Compound & Symmetry & Functional & Theoretical band gap [eV] \\
\hline
hexagonal ScCo₃B₂ & P6/mmm & PBEsol & 0.00 \\
monoclinic Bi₂InS₄Cl & C2/m & HSE06 & 2.30 \\
monoclinic IrICl₂ & C2/m & r2SCAN+rVV10 & 1.42 \\
monoclinic ScTeI & P2₁/m & G0W0 with spin-orbit coupling & 2.24 \\